Simulation summary

EAM (force field) gives the (010) surface of TiMo [Cmmm] (13.9 Å film) a surface energy of 1.76 J/m².